Calculated properties

r²SCAN+rVV10 with HSE06 band edges run on tetragonal AlInAs2(100) [zincblende (110)] on rhombohedral KSmS2(10-14) (remark: 4f levels left out) finished: VBO (AlInAs2 relative to KSmS2) = 1.59 eV, CBO (AlInAs2 relative to KSmS2) = -0.10 eV
r²SCAN+rVV10 with HSE06 band edges run on monoclinic ZrO2(110) on zircon-type NbBO4(110) finished: VBO (ZrO2 relative to NbBO4) = 1.79 eV, CBO (ZrO2 relative to NbBO4) = 2.69 eV